| compound | case | method | remark | σ_m at 100 eV [Å²] | σ_m at 300 eV [Å²] | σ_m at 1000 eV [Å²] | σ_m at 3000 eV [Å²] |
|---|---|---|---|---|---|---|---|
| an isolated pair of neutral O and Cr atoms | lowest electronic state found, classical scattering by the repulsive part of the potential, by centre-of-mass energy | scalar-relativistic LDA | not checked against measurements | 1.92 | 1.16 | 0.576 | 0.241 |
| pair of neutral Zr and Ag atoms in vacuum | lowest electronic state found, classical scattering by the repulsive part of the potential, by centre-of-mass energy | scalar-relativistic ωB97M-V | not checked against measurements | 4.80 | 3.09 | 1.79 | 0.956 |
| pair of neutral C and Pt atoms in vacuum | lowest electronic state found, classical scattering by the repulsive part of the potential, by centre-of-mass energy | scalar-relativistic Hartree-Fock | not checked against measurements | 2.59 | 1.62 | 0.825 | 0.386 |
| an isolated pair of neutral Rh and Tl atoms | lowest electronic state found, classical scattering by the repulsive part of the potential, by centre-of-mass energy | scalar-relativistic r2SCAN | not checked against measurements | 5.62 | 3.68 | 2.12 | 1.19 |